Calculated properties

PbPdF4 (I4/mcm) by r2SCAN meta-GGA -> bulk modulus 75 GPa
hexagonal ScHfAu₂Ga₂ (P6̄m2) by r2SCAN meta-GGA -> bulk modulus 126 GPa
hexagonal ZrMn₆Ge₅Sb (P6̄m2) by r2SCAN meta-GGA -> bulk modulus 125 GPa
α-Bi₂B₈O₁₅ by r2SCAN meta-GGA -> bulk modulus 29 GPa